DFT results

## amorphous indium gallium oxide with an atomic In:Ga ratio of 1:5, O atom (bonded to 2 In and 1 Ga; 2.56 Å from the defect) at interstitial H (charge +1; as a hydroxyl; nearest metals Ga at 2.3 Å, In at 2.6 Å, Ga at 2.7 Å, In at 2.9 Å and In at 2.9 Å)
HSE06 on r2SCAN geometries results
remark: such values missed their lab check; a learned potential made the glass
quadrupole coupling C_Q of ¹⁷O: 5.78 MHz

## regular Si atom (as a self-trapping site) near the interface of amorphous HfO2 on amorphous SiO2, layer: amorphous SiO<sub>2</sub>, distance from interface 1: 2.9 Å, bonded atoms: 4 O
HISS results
remark: one site in one model; shallow levels aren't counted
stable charge across the gap of amorphous HfO2: 0.00 e

## elemental silicon, Se–Se defect pair (Se<sub>Si</sub>–Se<sub>Si</sub>), charge +1, spin 1/2, about D3d symmetry, nucleus: Si with 3 Si at 2.32 to 2.35 Å and 1 Se at 2.40 Å, with the most spin, mean of 6 alike
DD-PBE0 on HSE06 geometries results
remark: probably depends on the cell's size; sensitive to the k-mesh
net spin on the atom (in its Voronoi cell): 0.052 electrons

## hydroxylated monoclinic HfO<sub>2</sub>(001) slab carrying 7.6 bridging OH groups per square nanometer, band of the Hf-Cl stretch of Cl bonded to Hf (one mode per cell) at the reacting site after the step O-H* + (O)2HfCl2* → (O)3HfCl* + HCl (earlier: HfCl4 binds at O-H and loses Cl as HCl, then the grafted group loses Cl as HCl to another O-H; one surface proton had also moved), supercell cross-section 1.1 nm²
DFT-PBEsol results
remark: the product may have lower forms
mean length of the stretching bonds: 2.353 Å

## the gas-phase abstraction Cu(P(CH3)3)Cp + O → Cu(P(CH2)(CH3)2)Cp + OH
PBE0-D3(BJ)//ωB97X-D3(BJ) results
remark: the same calculation in ωB97M-V missed its lab check on activation energies; the saddle lies below the separated products
activation enthalpy at 298 K (from separated reactants, triplet path): -112.6 kJ/mol

## amorphous indium gallium oxide with an atomic In:Ga ratio of 1:2, O atom (bonded to 3 Ga; 3.14 Å from the defect) at interstitial H (charge +1; as a hydroxyl; nearest metals Ga at 2.2 Å, Ga at 2.4 Å, Ga at 2.5 Å, In at 2.9 Å and Ga at 3.3 Å)
LAK on r2SCAN geometries results
remark: such values missed their lab check; a learned potential made the glass
quadrupole coupling C_Q of ¹⁷O: 5.69 MHz

## hydroxylated α-Al<sub>2</sub>O<sub>3</sub>(0001) with 15.3 bridging OH per nm², reaction O-AlMeCl* + O → O-AlCl(CH2)* + OH (hydrogen abstraction by a radical; following O-H* + AlMe2Cl → O-AlMeCl* + CH4; the grafted Al is bonded to one O and two OH of the surface), slab area 1.37 nm² per cell
RPBE//r2SCAN+rVV10 results
remark: not checked against measurements; no other adsorption site was searched
adsorption energy before reaction (negative if bound): -0.34 eV

## α-AlF<sub>3</sub>(01-12) with a single AlF<sub>3</sub> ad-unit, reaction Al(CF3COO)2* + F* → AlF(CF3COO)2(g) at the added Al atom (originally bonded to 5 F), 1.92 nm^2 surface supercell
r2SCAN+rVV10 results
remark: not checked against measurements
desorption energy of the etch product: 4.54 eV

## a-Ga<sub>2</sub>O<sub>3</sub>, O atom (bonded to 3 Ga; 3.46 Å from the defect) (the higher in shift of 2 such) at an O vacancy (charge +2; the missing O was bonded to 3 Ga; nearest metals Ga at 1.6 Å, Ga at 2.0 Å, Ga at 2.1 Å, Ga at 3.6 Å and Ga at 3.6 Å)
DFT-r2SCAN results
remark: not checked against measurements; a learned potential made the glass; includes a lasting rearrangement of the glass; without the cell's charged background, about 0.2 eV higher per unit of positive charge; with the core hole its sign may differ
initial-state O 1s binding-energy shift (relative to its element's mean in the defect-free film): 0.74 eV
initial-state O 1s binding-energy shift (relative to the same atom without the defect): -0.03 eV

## the aqueous oxidation of the Si-Si bond of SiH2(OH)-SiH3 (a cluster model of silicon) by H2O2 with HCl, 3 further explicit waters, etchant at 1 mol/L, its parts already together, multistep oxidation
ωB97M-V/SMD//B3LYP-D4 results
remark: this method missed its lab check
gas-phase electronic part of the Gibbs energy barrier at 25 °C: 59.6 kJ/mol
continuum solvation part of the Gibbs energy barrier at 25 °C: -11.6 kJ/mol
zero-point part of the Gibbs energy barrier at 25 °C: -2.9 kJ/mol
thermal enthalpy part of the Gibbs energy barrier at 25 °C: 1.6 kJ/mol
entropic (-TΔS) part of the Gibbs energy barrier at 25 °C: 46.5 kJ/mol

## HfZrO4 (P-1), Y on Zr's site, an ordered alloy
DD-RSH-CAM results
remark: this method missed its lab check
transition level above valence band (+1/-1): 1.58 eV
transition level below conduction band (+1/-1): 4.95 eV

## RhCl(PF3)2 adsorbed on Rh(211) already carrying 4.5 Si adatoms per square nanometre, 1.78 nm² cell
rev-vdW-DF2 results
remark: a bond is so stretched that an adsorbate may be little more than its pieces; it may split as it lands
shortest bond from adsorbate Rh to surface Si: 2.40 Å
shortest bond from adsorbate Rh to surface Rh: 2.80 Å
shortest bond from adsorbate Cl to surface Rh: 2.42 Å
longest Rh-P bond length within the adsorbate: 2.25 Å
longest F-P bond length within the adsorbate: 1.59 Å

## HCHO* → HCO* + H* step on iridium(111) carrying 2.5 preadsorbed N,N'-dimethylacetamidinate (Me-amd) ligands per nm², 1.61 nm² cell, Me-amd: N,N'-dimethylacetamidinate
optB88-vdW//rev-vdW-DF2 results
remark: the same calculation in rev-vdW-DF2 missed its lab check on clean surfaces' barriers; the clean surface's value is doubtful; the clean surface's cell may differ in width
energy of the transition state less that on the clean surface, both relative to the gas: -0.12 eV

## Cu(100) (clean surface), surface Cu atom (bonded to 8 Cu, and to C of the adsorbate; 0.1 Å above the adsorbate-free surface's top heavy atom; one of 4 alike) beside intact adsorbed Mo(CO)6, θ = 0.99 nm⁻²
PBEsol ΔSCF on r2SCAN+rVV10 geometries results
remark: its lab check passed, but had no case like this; at best metastable, as a reacted form is lower
core-level Cu 2p3/2 binding energy (from the Fermi level, calibrated to one measured line): 933.10 eV
core-level Cu 2p3/2 binding-energy shift (relative to the substrate's own line): 0.29 eV

## amorphous In-Ga-Zn oxide (In:Ga:Zn = 3:1:1), In atom (bonded to 6 O at 2.12 to 2.29 Å), defect-free, quenched sample 5
r2SCAN with semicore states results
remark: such values missed their lab check, which had only other elements; a learned potential made the glass
quadrupole coupling C_Q of ¹¹⁵In: -149 MHz

## W(110) (clean), band of the antisymmetric C-H stretch of CH2 bonded to C and S (mixed with the antisymmetric C-H stretch of CH3 bonded to C; one mode per cell) at the reacting site after the step EtSH → SEt* + H* (EtSH dissociates at a bond to H), supercell cross-section 1.1 nm²
DFT-PBEsol results
remark: the product may have lower forms
mean length of the stretching bonds: 1.103 Å

## the aqueous oxidation of the Si-Si bond of SiF3-Si(SiH3)(GeH3)2 (a cluster model of SiGe) by peracetic acid, 3 further explicit waters, etchant at 1 mol/L, multistep oxidation
PBE0-D3(BJ)/SMD//B3LYP-D4 results
remark: this method missed its lab check
Gibbs energy barrier at 25 °C (largest rise from the reactants or any minimum reached first): 39.4 kJ/mol
log10 of the Eyring rate per bond in s⁻¹ (25 °C, 1 mol/L of etchant): 5.9

## unmodified palladium (111), ordered monolayer of the phosphonic acid C18H39O3P (R-PO(OH)2 → RPO3H* + ½ H2, R = octadecyl), coverage 4.36 molecules nm⁻², 2 per surface cell
optB88-vdW on rev-vdW-DF2 geometries results
remark: not checked against measurements; r2SCAN+rVV10's magnetism here may be an artefact; noisy by about 0.05 eV
work function of the uncoated surface: 5.58 eV

## amorphous phase of In-Ga-Zn-O with 4:1:1 cation stoichiometry, O atom (bonded to 2 Ga and 1 Zn; 3.83 Å from the defect) at interstitial H (charge -1; as a hydroxyl; nearest metals Zn at 2.3 Å, In at 2.6 Å, In at 2.6 Å, Zn at 2.9 Å and In at 3.0 Å)
HSE06 on r2SCAN geometries results
remark: such values missed their lab check; a learned potential made the glass; it may ionize in a larger cell; metals trap two of the electrons, and in HSE06 such forms are almost never as stable as charge +1
quadrupole coupling C_Q of ¹⁷O: 6.18 MHz

## a-In<sub>2</sub>O<sub>3</sub>, O atom (bonded to 4 In; 3.85 Å from the defect) at an O vacancy (charge +2; the missing O was bonded to 3 In; nearest metals In at 2.2 Å, In at 2.4 Å, In at 2.6 Å, In at 3.0 Å and In at 3.4 Å)
DFT-r2SCAN results
remark: not checked against measurements; a learned potential made the glass; without the cell's charged background, about 0.2 eV higher per unit of positive charge; with the core hole its sign may differ
initial-state O 1s binding-energy shift (relative to its element's mean in the defect-free film): -0.27 eV
initial-state O 1s binding-energy shift (relative to the same atom without the defect): -0.01 eV

## hydroxylated anatase TiO<sub>2</sub>(001) surface (4.7 terminal OH/nm²), surface O atom (bonded to H and Ti, and to Ti of the adsorbate; donating an H bond to O; 0.1 Å above the adsorbate-free surface's top heavy atom) beside reacted Ti(NMe2)4 (turned into C8H25N4Ti (with H from the slab, on O)), θ = 0.78 nm⁻²
r2SCAN+rVV10 results
remark: the real surface's full reconstruction is left out; other products may be lower
bond length O-H: 1.07 Å
bond length O-Ti: 1.87 Å
bond length O-Ti (to the adsorbate): 2.14 Å
hydrogen-bond length from H to its acceptor (donated to O): 1.39 Å

## wurtzite AlN doped with 8.33% Fe on the cation sites, fully relaxed, one Al<sub>44</sub>Fe<sub>4</sub>N<sub>48</sub> SQS, uniform switching through the layered hexagonal (P6_3/mmc) structure
HSE06 on r2SCAN+rVV10 geometries results
remark: an electronic state is unsure
theoretical band gap (at the transition state): 2.12 eV

## third transition state in the aqueous cleavage of the Si-C bond of SiF3-CH2NH2 (a cluster model of a low-k film, as made or after a plasma) by water, 3 further explicit waters, in pure water, associative path; at this point: Si-C breaks and H transfer
ωB97M-V/SMD//B3LYP-D4 results
Si-C Wiberg bond order (bond to the leaving group): 0.23
intrinsic atomic orbital charge on the central Si: 1.96 e
intrinsic atomic orbital charge on the leaving C: -0.59 e

## gallium(III) arsenide, C at an interstitial site, neutral defect with 2 unpaired electrons, concentration 1 × 10²⁰ cm⁻³
HSE06 (partly with r2SCAN force constants) + T-matrix and Boltzmann transport results
remark: the same calculation in r2SCAN missed its lab check; leaves out scattering by the defect's spin or reorientation; from a small supercell, whose images affect the defect strongly; rough, as an atom is too loosely held to be harmonic
lattice thermal conductivity at 200 K: 37.9 W/(m K)
lattice thermal conductivity at 400 K: 21.8 W/(m K)
lattice thermal conductivity at 600 K: 15.3 W/(m K)